{"formula": "PbSnO3", "sg": "R3c", "xc": "PBEsol", "remark": "not checked against measurements; the cell is polar, so this may be a frozen ferroelectric's response", "low-frequency dielectric constant (at 0 K)": 50.7}
{"formula": "amorphous phase of In-Ga-Zn-O with 1:4:1 cation stoichiometry", "case": "O atom (bonded to 2 In and 1 Ga; 1.58 Å from the defect) at interstitial H (charge -1; as a hydroxyl; nearest metals Ga at 2.4 Å, Zn at 2.6 Å, In at 2.8 Å, In at 2.9 Å and Ga at 3.2 Å)", "xc": "LAK on r2SCAN geometries", "remark": "such values missed their lab check; a learned potential made the glass; metals trap two of the electrons, and in HSE06 such forms are almost never as stable as charge +1", "C_Q(¹⁷O) [MHz]": 2.27}
{"formula": "(10-14) facet of NiCl2", "case": "reaction Ni(dmae)* + Cl* + Hdmae(g) → Ni(dmae)2* + HCl(g) (dmae = 2-dimethylaminoethoxide) at a top Ni atom (originally bonded to 5 Cl), 1.44 nm² surface cell", "xc": "RPBE//r2SCAN+rVV10", "remark": "not checked against measurements", "reaction energy for uptake of the ligand [eV]": 0.75}
{"formula": "the reaction BHOC(CH3)(CHC(CH3)(O))* → BOC(CH3)(CHC(CH3)(O))* + H* on Ru(10-15)", "xc": "harmonic transition-state theory on RPBE//rev-vdW-DF2", "log10 of the forward rate constant in s⁻¹ at 200 °C": 13.0, "log10 of the forward rate constant in s⁻¹ at 300 °C": 13.0, "log10 of the forward rate constant in s⁻¹ at 400 °C": 13.0, "common logarithm of the rate constant of the back reaction in s⁻¹ per site, at 300 °C and unit coverages": 7.1}
{"formula": "splitting of Ti(NH)Cl* into TiCl* + NH* on the mixed nitrogen/titanium-terminated TiN(100) surface", "xc": "optB88-vdW//rev-vdW-DF2", "remark": "the same calculation in rev-vdW-DF2 missed its lab check; the saddle has no imaginary mode on a rigid slab", "activation energy from the adsorbed reactant [eV]": 2.58}
{"formula": "the gas-phase reaction WCl6 + HF → WFCl5 + HCl", "xc": "PBE0-D3(BJ)", "remark": "not checked against measurements; the barrier from the reactants' complex may be much higher", "single-step enthalpy barrier at 298 K from separated reactants [kJ/mol]": 88.8, "entropy of the transition state relative to the separated reactants at 298 K and 1 bar, single step [J/(mol K)]": -128}
{"formula": "dissociative electron ionisation of an isolated SiFI molecule into SiI⁺, atomic fluorine and 2 outgoing electrons", "xc": "CCSD(T)//ωB97X-D3(BJ)", "remark": "not checked against measurements", "0 K thermochemical limit for the reaction [eV]": 13.30}
{"formula": "clean (110) facet of W", "case": "HfCl4 adsorbed on a full inhibitor layer of 1,3-dimethylimidazol-2-ylidene (bound by IMe → C5H7N2* + ½ H2; 3.4 per nm²), less one molecule per cell,, 1.48 nm² supercell", "xc": "r2SCAN+rVV10", "remark": "not checked against measurements; a better pose may have been missed", "E_ads of the molecule (negative = bound) [eV]": -0.66}
{"formula": "bare Cu(111)", "case": "surface Cu atom (bonded to 9 Cu, and to Cl of the adsorbate; 0.1 Å above the adsorbate-free surface's top heavy atom; one of 6 alike) beside reacted InCl3 (split into ClIn (on Cu) and 2 × Cl (on Cu)), coverage 1.14 per nm²", "xc": "r2SCAN on r2SCAN+rVV10 geometries", "remark": "other products may be lower", "ground-state QTAIM charge of Cu [e]": 0.14, "Q_Bader of Cu (final state, incl. core-hole charge) [e]": 0.64, "spread of the Cu 2p3/2 initial-state shifts across like atoms (highest minus lowest) [eV]": 0.11}
{"formula": "wurtzite AlN", "sg": "P63mc", "case": "V migration by the interstitial mechanism, path: the lowest for long-range travel within one plane, charge +2", "xc": "r2SCAN", "remark": "depends on the cell's size; a rival form or path lies close; the supercell may bias an open shell's anisotropy; not checked against measurements", "lowest principal value of the elastic dipole difference, saddle point minus orientation-averaged ground state (positive = expansive) [eV]": -1.3, "ΔP_2 (ΔP_1 ≤ ΔP_2 ≤ ΔP_3), principal values of the saddle-point elastic dipole minus the orientation-averaged ground-state dipole, positive = expansive [eV]": 0.7, "highest principal value of the activation elastic dipole tensor (saddle point minus orientation-averaged ground state, positive for expansion) [eV]": 17.9}
{"formula": "β-Si3N4(0001) surface with OH and NH densities of 6.0 and 6.0 nm⁻², respectively", "case": "MoO2Cl2 adsorbed on a full inhibitor layer of bis(dimethylamino)dimethylsilane (bound by SiMe2(NMe2)2 + H* → SiC4H12N* + C2H7N; 2.0 per nm²), 1.50 nm² supercell", "xc": "r2SCAN+rVV10", "remark": "the slab has a lower form", "d(Mo_mol···N_inh), shortest [Å]": 2.39, "z(Mo, precursor) − z(top heavy atom, undisturbed layer) [Å]": 2.0, "net Bader charge of the adsorbed molecule [e]": -0.20}
{"formula": "InGaZnO4 with an amorphous structure", "case": "Ga atom (bonded to 5 O; 3.35 Å from the defect) at interstitial H (charge +1; as a hydroxyl; nearest metals In at 2.5 Å, In at 2.7 Å, Ga at 2.7 Å, Ga at 2.9 Å and In at 3.1 Å)", "xc": "LAK on r2SCAN geometries", "remark": "such values missed their lab check; a learned potential made the glass", "quadrupole interaction constant C_Q of the ⁷¹Ga nucleus [MHz]": 20.5}
{"formula": "monoclinic HfZrO4", "sg": "#7", "case": "lanthanum replacing hafnium, polar orthorhombic phase, Hf and Zr in alternate (001) planes, charge -1, atom: Hf with 7 O at 1.98 to 2.28 Å, 3.8 Å from the defect", "xc": "HSE06 ΔSCF on r2SCAN geometries", "remark": "such values missed their lab check, which had only other elements; the frozen core may make Hf's shifts 10 to 20% too large", "Hf 4f core-level shift (CLS) referenced to the ideal bulk crystal [eV]": -0.27}
{"formula": "anatase cell of 8 TiO2 units with lutetium replacing 1 of the titanium atoms and 1 H in the interstices", "case": "lowest-energy arrangement identified, unstressed, Cm, a ≤ b in the ideal anatase setting", "xc": "PBEsol", "remark": "not checked against measurements; the cell is polar, so this may be a frozen ferroelectric's response; includes local shifts around the defects", "formal-charge ionic polarization [μC cm⁻²]": 4.4}
{"formula": "cyclo[C(CH2CH3)(SiI3)CHCHCHCH](ads) → cyclo[C(CH2CH3)(SiI2)CHCHCHCH](ads) + I(ads) on the Ni-terminated (100) surface of δ-Ni2Si, indexed with b < a < c", "xc": "harmonic transition-state theory on RPBE//rev-vdW-DF2", "log10 of the forward rate constant in s⁻¹ at 200 °C": 4.4, "log10 of the forward rate constant in s⁻¹ at 300 °C": 5.8, "log10 of the forward rate constant in s⁻¹ at 400 °C": 6.7, "common logarithm of the rate constant of the back reaction in s⁻¹ per site, at 300 °C and unit coverages": -12.0, "log₁₀ of the surface reaction probability per collision from the gas phase at 300 °C": -11.5}
{"formula": "gaseous Ru(allyl)I(CO)3", "case": "name: (allyl)tricarbonyliodoruthenium", "xc": "binary-encounter-Bethe (BEB) theory on Hartree-Fock orbitals with an ωB97M-V threshold", "remark": "not checked against measurements; Hartree-Fock's electronic state may differ from DFT's", "total electron ionization cross section at 70 eV [Å²]": 24.4, "total electron ionization cross section at 100 eV [Å²]": 23.9, "total electron ionization cross section at 200 eV [Å²]": 19.3, "total electron ionization cross section at 500 eV [Å²]": 11.5, "total electron ionization cross section at 1000 eV [Å²]": 7.05}
{"formula": "H3O⁺-mediated Hf–O bond hydrolysis in Hf(OH)3–OHf(OH)3 (HfO2 cluster model) in aqueous solution", "case": "1 further explicit water, etchant at 1 mol/L, hydrolysis", "xc": "ωB97M-V/SMD//B3LYP-D4", "remark": "this method missed its lab check; the metal has fewer neighbors than in many solids, so may react far more easily than its film; the metal may hold too few waters; with so few waters the separated reactants lie too high, so the etchant seems too reactive; ωB97M-V's barriers on metals are below measured ones; forms with a further bridge, which can be much lower, were left out", "gas-phase electronic component of the free-energy barrier at 25 °C [kJ/mol]": 60.0, "contribution of implicit solvation to the free energy of activation at 25 °C [kJ/mol]": 2.2, "zero-point correction to the Gibbs free energy barrier at 25 °C [kJ/mol]": -4.3, "thermal contribution to the activation enthalpy (excluding zero-point energy) at 25 °C [kJ/mol]": -3.2, "-TΔS term in the Gibbs free energy barrier at 25 °C [kJ/mol]": 6.0}
{"formula": "gas-phase silylation Cu(Me-amd) + Si2H6 → Cu(SiH3) + SiH3N(C(CH3)(NCH3))(CH3)", "case": "Me-amd: N,N'-dimethylacetamidinate", "xc": "ωB97X-D3(BJ)", "ΔS of reaction at 1 bar and 298 K [J/(mol K)]": -6.0, "zero-point vibrational energy contribution to the heat of reaction [kJ/mol]": 6.2}
{"formula": "gaseous tris(dimethylamino)phosphine (P(NMe2)3)", "case": "C atom (bonded to 3 H and N; one of 6 alike), gas phase, single molecule", "xc": "r2SCAN+rVV10", "smallest bond length d(C–H) [Å]": 1.09, "maximum bond distance r_max(C–H) [Å]": 1.10, "d_C-N [Å]": 1.45}
{"formula": "non-crystalline HfO2 with 6.7 surface OH groups per square nanometer", "case": "reaction O-H* + HfCp2Me2 → O-Hf(C5H5)Me2* + CpH (HfCp2Me2 = bis(cyclopentadienyl)dimethylhafnium) at a full inhibitor layer of butanethiol (bound by BuSH + OH* → C4H9S* + H2O; 3.3 per nm²), at a gas pressure of 10 Pa, in a 1.19 nm² simulation cell", "xc": "transition-state theory on r2SCAN+rVV10", "remark": "not checked against measurements; a surface atom is drawn up, over an unknown barrier; an unconfirmed saddle; one patch of a glass that a learned potential made; with estimated vibrations", "log10 of the frequency factor for reaction of the adsorbed molecule in s⁻¹ at 250 °C": 11.3, "common logarithm of the forward reaction rate coefficient (per second, from the adsorbed state) at 250 °C": -16.1}
{"formula": "Zr_S in free-standing monolayer 1T-ZrS2", "xc": "dielectric-dependent range-separated hybrid r2SCAN", "remark": "a further charge may be stable; a charge is only barely stable", "stable charge state, max. [e]": 2, "lowest stable charge state [e]": -2}
{"formula": "reaction of adsorbed Cp with adsorbed atomic O to form adsorbed cyclo[CCHCHCHCH] and adsorbed OH on Rh(111)", "xc": "optB88-vdW//rev-vdW-DF2", "remark": "the same calculation in rev-vdW-DF2 missed its lab check", "barrier height from the separately adsorbed reactants [eV]": 1.76}
{"formula": "uncovered (110) face of molybdenum", "case": "C atom (in C8H10O2Ru; bonded to O and Ru, and to 3 Mo of the surface; one of 2 alike) of reacted tricarbonyl(2,3-dimethylbutadiene)ruthenium (split into C8H10O2Ru (on Mo) and CO (on Mo)), surface concentration Γ = 0.89 nm⁻²", "xc": "RPBE ΔSCF on r2SCAN+rVV10 geometries", "remark": "its lab check passed, but had no case like this; other products may be lower", "binding energy E_b of the carbon 1s level with respect to the Fermi energy after calibration to one experimental line [eV]": 284.56}
{"formula": "orthorhombic Y2Ni3Si5", "sg": "#72", "case": "DFT-r2SCAN optimised structure, c_0 < a_0 < b_0", "xc": "PBEsol + Boltzmann transport with a constant relaxation time", "remark": "the same calculation in r2SCAN missed its lab check on Hall coefficients for a constant mean free path", "ordinary low-field Hall coefficient R_H for B ∥ a at 295 K (negative for electrons) [×10⁻¹⁰ m³/C]": 8.47, "ordinary low-field Hall coefficient R_H for B ∥ b at 295 K (negative for electrons) [×10⁻¹⁰ m³/C]": 9.64, "295 K low-field ordinary Hall coefficient (B along c, electrons negative, holes positive) [×10⁻¹⁰ m³/C]": 14.1, "direction-averaged ordinary low-field Hall coefficient R_H at 295 K (negative for electrons) [×10⁻¹⁰ m³/C]": 10.7}